- hexagonal AlCdY3S7 (P6_3), biaxially strained by +1.5% in the (0001) plane: PW91 calculated E_g (direct) 2.319 eV
- trigonal ordered Si0.5Ge0.5 (P3m1), under biaxial strain of +2% in the (10-10) plane, other dimensions fixed: Tersoff (force field) minimum optical phonon frequency ω_min at the Γ point (imaginary modes negative) 103.1 cm^-1
- TiZr3O8 (I4/mmm), at 2 GPa: PBE calculated E_g (direct) 1.749 eV
- orthorhombic SnZnPAs (Pmm2), [010] axis strained uniaxially by +0.5%: PBE maximum first-shell As–neighbour separation r_max 2.641 angstrom, mean lateral strain ε_lat -0.123 %